Within DFT-r2SCAN, the Ta-Fe compound TaFe$_{3}$ (Fm$\bar{3}$m) is found to have a Ta 5d orbital occupancy per atom of 4.1, an occupied Ta 5d band center relative to the Fermi level of -2.87 eV, a Fe 3d orbital occupancy per atom of 6.8 and an occupied Fe 3d band center relative to the Fermi level of -2.43 eV.
Within DFT-r2SCAN, CoRuSe4 (P21/c) is found to have a Co 3d orbital occupancy per atom of 7.8, an occupied Co 3d band center relative to the Fermi level of -1.87 eV, a Ru 4d orbital occupancy per atom of 7.2, an occupied Ru 4d band center relative to the Fermi level of -2.49 eV, a Se 4p orbital occupancy per atom of 4.2 and an occupied Se 4p band center relative to the Fermi level of -4.57 eV.
Bi2NiGeO6 (R3) was studied in r2SCAN+U, where its Bi 6s orbital occupancy per atom equals 1.8, its mean energy of the filled bismuth 6s states measured from the valence band edge equals -8.36 eV, its Bi 6p orbital occupancy per atom equals 1.3, its mean energy of the filled bismuth 6p states measured from the valence band edge equals -3.70 eV, its Ni 3d orbital occupancy per atom equals 8.2 and its mean energy of the filled nickel 3d states measured from the valence band edge equals -2.80 eV.
Within r2SCAN+rVV10, C$_{20}$H$_{12}$ClFO$_{2}$S (P$\bar{1}$) is found to have a C 2p orbital occupancy per atom of 2.8, a mean energy of the filled carbon 2p states measured from the valence band edge of -5.28 eV, a H 1s orbital occupancy per atom of 0.7, a mean energy of the filled hydrogen 1s states measured from the valence band edge of -6.34 eV, an O 2p orbital occupancy per atom of 4.4 and a mean energy of the filled oxygen 2p states measured from the valence band edge of -4.51 eV.
Within DFT-r2SCAN, TlPb$_{4}$Sb$_{3}$O$_{13}$ (R3m) is found to have a Tl 6s orbital occupancy per atom of 0.8, a mean energy of the filled thallium 6s states measured from the valence band edge of -5.50 eV, a Tl 6p orbital occupancy per atom of 0.7, a mean energy of the filled thallium 6p states measured from the valence band edge of -3.40 eV, a Pb 6s orbital occupancy per atom of 1.8 and a mean energy of the filled lead 6s states measured from the valence band edge of -5.44 eV.
the Hf-V-Al compound Hf$_{3}$V$_{2}$Al$_{6}$ (Pmmn) was studied in DFT-r2SCAN, where its Hf 5d orbital occupancy per atom equals 3.2, its occupied Hf 5d band center relative to the Fermi level equals -1.95 eV, its V 3d orbital occupancy per atom equals 3.9, its occupied V 3d band center relative to the Fermi level equals -1.39 eV, its Al 3p orbital occupancy per atom equals 2.3 and its occupied Al 3p band center relative to the Fermi level equals -3.06 eV.
HfZr$_{2}$Fe$_{2}$Pd$_{2}$As$_{4}$ (Pm) was studied in DFT-r2SCAN, where its Hf 5d orbital occupancy per atom equals 3.0, its occupied Hf 5d band center relative to the Fermi level equals -3.14 eV, its Zr 4d orbital occupancy per atom equals 3.1, its occupied Zr 4d band center relative to the Fermi level equals -2.93 eV, its Fe 3d orbital occupancy per atom equals 6.8 and its occupied Fe 3d band center relative to the Fermi level equals -2.74 eV.
Within r2SCAN+rVV10, potassium titanium chloride (K$_{3}$TiCl$_{7}$) (Cm) is found to have a K 3p orbital occupancy per atom of 6.0, a mean energy of the filled potassium 3p states measured from the valence band edge of -11.72 eV, a Ti 3d orbital occupancy per atom of 2.4, a Cl 3p orbital occupancy per atom of 5.5 and a mean energy of the filled chlorine 3p states measured from the valence band edge of -1.60 eV.